Crystal; Space group; System; Method; Remark; Result; experimental value
Na2TeI6; P-31m; -; rVV10; without LO-TO splitting; highest Γ-point phonon frequency 170 cm^-1; -
InAlO3; R3m; -; DFT (PBEsol); -; low-frequency dielectric constant 10; -
H8N2IBr; P4mm; -; DFT (LDA); -; cell volume per atom 11 Å³/atom; -
CsGaSe2; C2/c; -; PET-OMAD-S (machine-learned potential); -; formation enthalpy -1.0 eV/atom; -
Mg2VO3; C2/m; -; hybrid DFT (HSE06); doubtful; hole eff. mass (directional harmonic avg.) 2.645 m0; -
GeSi5C6; C222; -; DFT (r2SCAN); -; "D_calc 3.730 g/cm3; mean nearest-neighbour distance 1.893 angstrom; lattice constant a 4.391 angstrom; b-axis lattice constant 13.17 angstrom; unit cell dimension c 4.391 angstrom; mean distance d_avg of the 4 nearest atoms from the Ge site 1.964 angstrom"; -
VPd3; Pm-3m; +0.75% uniaxial strain along [111]; HISS; "not the ground state; doubtful; without LO-TO splitting"; highest Γ-point phonon frequency 210 cm^-1; -
In2NSb; P3m1; -; DFT (PBEsol); -; cell volume per atom 22 Å³/atom; -
AgCuGa2Se4; I-42m; on the lattice of AgCuAl2Se4; DFT (PBEsol); -; frequency of the lowest Γ-point optical mode (negative values denote imaginary frequencies) 45.00 cm^-1; -
B1 magnesium selenide; -; -3% biaxial strain in the (001) plane; PBEsol on HSE06 bands + spin-orbit coupling; -; "mean mobility of electrons over crystal directions at room temperature 136.8 cm²/(V s); mean electron mobility in the plane of strain at room temperature 138.6 cm²/(V s); μn (300 K, normal to strain plane) 133.4 cm²/(V s); Tr(μh)/3 at room temperature 49.21 cm²/(V s); mean in-plane hole mobility at room temperature (plane of strain) 40.26 cm²/(V s); out-of-plane hole mobility at room temperature (normal to the strain plane) 67.13 cm²/(V s)"; -
Lu3ScSe3O4; Amm2; on the lattice of Lu3ScS3O4; DFT (r2SCAN); -; "mean nearest-neighbour distance 2.247 angstrom; Se-site bond distance averaged over the first neighbor shell 3.014 angstrom"; -
germanium telluride; Cmc2_1; on the lattice of SiTe; rVV10; -; computed electronic band gap 0.0 eV; unstrained GeTe (R3m): optical gap = 0.8 eV (crystalline, approximate absorption edge, probably Burstein-shifted above the true gap)